Calculated properties

KCuScTe3 (No. 63) by r²SCAN → E_f -1.0 eV per atom
V3CP (No. 63) by r²SCAN → K_0 238 GPa
InAsF6 (R-3) by r²SCAN+rVV10 → maximum M_2 (longitudinal acoustic mode) 31.65 10⁻¹⁵ s³/kg, Brillouin figure (n⁷p²/ρv)_max 320.9 10⁻⁹ m² s/kg, dn_avg/dP 27.27 10⁻³ per GPa, maximum stress-optic coefficient 16.3 per TPa
LaGe (Cmcm) by r²SCAN → K_0 65 GPa
BiIn4Te3 (R-3m) by r²SCAN+rVV10 → shear modulus G 21 GPa, E-modulus 55 GPa
Co3Pt7 (C2/m) by r²SCAN → 1/α at 30.4 nm (TDDFT) 10.2 nm, 1/α at 58.4 nm (TDDFT) 4.5 nm, reflectivity at 30.4 nm (TDDFT) 2.64 %, reflectivity at 58.4 nm (TDDFT) 20.5 %
wurtzite CdTe (21-30) surface by r²SCAN+rVV10 → specific surface energy 0.3 J/m^2
LiNbO3-type MgSnO3 by the Bethe-Salpeter equation (on r²SCAN's bands) → E_b^BSE (lowest singlet exciton) 0.327 eV, first bright exciton's oscillator strength in its most strongly absorbed polarisation 0.8 per nm³, total oscillator strength of the first bright excitonic transition 0.51 per nm³, offset above S_1 of the lowest singlet exciton that is not optically dark 0.000 meV, energy of the first bright exciton relative to the lowest singlet exciton 0.000 meV
Cu7S4 (Pnma) by r²SCAN, from the elastic constants → compressional wave speed in the polycrystal 4.47 km/s, polycrystalline transverse sound velocity 1.77 km/s, elastic Debye temperature 235 K
NbMoS4 (No. 6) by r²SCAN → ρ(300 K) for 8 nm × 8 nm wire (r2SCAN, SOC-corrected where applicable) 126.9 μΩ·cm, Drude relaxation time at 300 K (r2SCAN, with any spin-orbit correction) 5.7 fs, phonon-limited resistivity at 77 K from the Ziman formula (r2SCAN, including any spin-orbit correction) 31.06 μΩ·cm, unscreened free-carrier plasma energy (r2SCAN meta-GGA, any SOC correction included) 1.97 eV, relative increase in electron-phonon resistivity with temperature at 300 K in r²SCAN (spin-orbit correction included, if any) 0.373 % per K, electrical resistivity anisotropy ratio (max/min) 76.79
scheelite-type LaAsO4 by r²SCAN+rVV10 → E_f -2.7 eV per atom; vs expt.: LaAsO4 (P21/c): formation enthalpy -1556.9 kJ/mol (298 K)
Zr4SnSi3 (No. 11) by r²SCAN → K_0 133 GPa
MgTiN2 (No. 166) by r²SCANh → calculated band gap 1.2 eV
In2SbAs (I-42d), temperature: 300 by Boltzmann equation in the hybrid HSE06 → direction-averaged lattice thermal conductivity κ_lat at 300 K from the HSE06 phonon BTE 13.96 W/(m·K), lattice thermal conductivity along the least conductive direction at 300 K (BTE, HSE06) 13.32 W/(m·K), lattice thermal conductivity anisotropy ratio κ_max/κ_min at 300 K (BTE, HSE06) 1.07, HSE06-BTE average phonon linewidth normalized by frequency at 300 K 1.04 %
BaLa2PtO5 (P4/mbm), temperature: 300, mass of: Ba, mass: 40.0 by Boltzmann equation in r²SCAN, with Ba's mass set to 40 → relative coherence contribution to the lattice thermal conductivity at 300 K (BTE, r2SCAN, one element's mass changed) 16.00 %, four-phonon scattering fraction for heat-carrying modes at 300 K from the Boltzmann transport equation with r2SCAN and an altered atomic mass for one element 10.0 %, κ-weighted median phonon MFP at 300 K with mass substitution on one element (Boltzmann transport, r2SCAN meta-GGA) 9.0 nm, BTE-calculated LTC along the a axis at 300 K using r2SCAN with one element assigned a different mass 2.55 W/(m·K), b-axis lattice thermal conductivity at 300 K (BTE, r2SCAN) with the atomic mass of one element changed 2.55 W/(m·K), c-axis lattice thermal conductivity at 300 K from the Boltzmann transport equation in r2SCAN with the atomic mass of one element altered 3.16 W/(m·K)
PrP2 (No. 14) by r²SCAN+rVV10 → ρ 5.11 g/cm^3, energy relative to the most stable decomposition products 2 meV per atom, electronic density of states at the Fermi level N(E_F) 0.04 per eV per atom